{"compound": "amorphous SiO2/HfO2 with a mixed-oxide dipole layer (50% Li, 50% Nd)", "method": "r²SCAN", "remark": "a learned potential made the glass", "threshold shift [V]": -0.791, "added thickness [Å]": 1.77, "energy per cation from its crystalline oxide [eV]": -0.559}
{"compound": "B2 MnNi", "method": "r²SCAN", "formation energy [eV/atom]": -0.29}
{"compound": "Cm ScAl3N4(010) [wurtzite (11-20)] on P63/mmc WSe2(0001)", "method": "r2SCAN+rVV10", "work of separation [J/m²]": 0.412, "shortest distance across [Å]": 3.00, "interface dipole [eV]": -0.0723}
{"compound": "CaZn2P2(0001) with a HfTe2(0001) overlayer", "method": "r2SCAN+rVV10", "remark": "this method failed a lab check: work of separation", "work of separation [J/m²]": 0.547}
{"compound": "CaZn2P2(10-11)/Bi2OS2(001) heterointerface", "method": "r2SCAN+rVV10 with HSE06 band edges", "valence offset (film less substrate) [eV]": 1.26, "conduction offset (film less substrate) [eV]": 1.82}
{"compound": "Zr2N2S(0001) with an Al(111) overlayer", "method": "r2SCAN+rVV10", "shortest distance across [Å]": 1.97, "interface dipole [eV]": -0.126}
{"compound": "MgMoN2(10-12) with an Ag(100) overlayer, coincidence cell 2", "method": "r2SCAN+rVV10", "shortest distance across [Å]": 2.29, "interface dipole [eV]": -0.202}
{"compound": "interface between Fe(110) and MgO(001)", "method": "r2SCAN+rVV10 with HSE06 band edges", "electron barrier [eV]": 3.23, "experimental value": "Fe on MgO: Schottky barrier for electrons = 3.83 eV (from measured valence offset and MgO gap 7.83 eV, XPS core-level)"}